Calculated properties

crystal, space group, case, functional, result
ordered W0.25Mo0.75S2, P-6m2, -, PBE+D3(BJ), bulk modulus 63 GPa
NiHfSi2(100) surface, Pmn21, 7.7 Å thick film, PBEsol, work function 4.19 eV